Simulation summary

rVV10 run on VBr3 (vanadium(III) bromide) [C2/m, #12], constrained to the VCl3 lattice finished: calculated band-gap energy = 0.0 eV
DFT-HSE06 run on CoNi4Au3 [Cmmm, #65] (remark: doubtful: the cell isn't fully relaxed) finished: calculated band-gap energy = 0.0 eV
GLLB-SC run on BaCaAl4Se4Te4 [C222, #21], under uniaxial strain of +1.5% in the [010] direction finished: calculated band-gap energy = 3.8 eV
DFT-PBEsol run on inverse perovskite Yb3AlC (remark: 4f levels left out) finished: calculated band-gap energy = 0.0 eV